Within r2SCAN, intrinsic part, bands filled at 300 K, L10 PtHg is found to have a spin Hall conductivity (r2SCAN) of 580 ħ/e S/cm.